Simulation summary

Compound & Symmetry & Method & Result \\
\hline
orthorhombic Ni2CoGe6 & #71 & rSCAN & density of states within about 0.2 eV of the Fermi level 0.319 states/eV per atom \\
double perovskite OsCaBa2O6 & - & TPSS & density of states within about 0.2 eV of the Fermi level 0.460 states/eV per atom; spin polarisation near the Fermi level 90.76 %; largest spin moment on one atom 1.318 μB \\